DFT results

orthorhombic InAlMgTe4 (Ama2) | HSE06 hybrid DFT | volume 34.2 Å³/atom
LaFe2 (Fd-3m), neutral La vacancy, 24-atom cell | DFT (PBEsol) | density of states within about 0.4 eV of the Fermi level 1.155 states/eV per atom | spin polarisation near the Fermi level -47.46 % | largest spin moment on one atom 2.267 μB
hexagonal BaSi4O9 (P-6c2), B_Si center (6-fold site), substituted fraction x = 1/8 | DFT (PBEsol) | substitution energy 5.23 eV
monoclinic TaCsSBr4 (C2), (1 0 0) face, film thickness 16.9 Å | HSE06 hybrid DFT (remark: doubtful: it includes the strain energy of another functional's geometry) | surface energy 0.00 J/m2
delta-MoN (P63mc), Mn substituting for Mo (site 1 of 2), 1 in 16 | r2SCAN+rVV10 | density of states within about 0.4 eV of the Fermi level 0.381 states/eV per atom
orthorhombic BiSb3Te6 (Imm2), (1 0 0) face, film thickness 8.7 Å | HSE12s (remark: doubtful: it includes the strain energy of another functional's geometry) | surface energy 0.04 J/m2
monoclinic V2SrO6 (C2/c) | r2SCAN meta-GGA | lattice constant a 10.85 Å | lattice constant b 10.53 Å | lattice constant c 5.921 Å | density 2.967 g/cm³ | mean distance to the nearest neighbour 1.771 Å | β of the conventional cell 109.0 °
tetragonal Li2O (P42/mnm), (0 0 1) face, film thickness 18.4 Å | rev-vdW-DF2 | electron affinity 2.07 eV